{"formula": "reaction cyclo[CH(Si)CHCHCHCH]* → (Cp)* + Si* on Si-terminated TiSi(210) (axes b < c < a)", "xc": "RPBE//rev-vdW-DF2", "remark": "the saddle has no imaginary mode on a rigid slab; the saddle is mainly another motion than the bond's breaking", "forward activation barrier from the adsorbed reactant [eV]": 0.50}